Calculated properties

C2BiO3 (C2/m, no. 12) by evGW@r2SCAN => calculated smallest direct gap 4.970 eV
MnRh2Ti (Fm-3m, no. 225), constrained to the MnRh2Ga lattice by DFT (PBEsol) => net magnetic moment 1.18 μB/atom
InAlO3 (R-3, no. 148) by r2SCAN+D3(BJ)-ATM => volume 10.4 Å³/atom
CuAgZnSiSe4 (I-4, no. 82) by DFT (PBEsol) => formation energy -0.34 eV/atom
AgBS2 (I-42d, no. 122), under biaxial strain of -3% in the (001) plane, other dimensions fixed by M06-HF => calculated band gap 7.73 eV
TiNb2 (I4/mmm, no. 139) by PET-MAD-S 1.6 (machine-learned potential) => volume 17.9 Å³/atom
TaPd6Zn (P4/mmm, no. 123) by sX-LDA => calculated band gap 0.00 eV
InAl3BAs5 (R3m, no. 160) by GFN1-xTB (tight binding) (remark: without LO-TO splitting) => highest zone-center phonon frequency 606 cm-1